{"formula": "BFN", "sg": "Amm2, #38", "case": "(100)-layered antiferromagnetic order", "xc": "DFT (PBEsol)", "net magnetization [μB per atom]": 0.00}
{"formula": "GaAlO3", "sg": "R-3c", "xc": "DFT (PBEsol)", "V/N [Å^3/atom]": 9.2}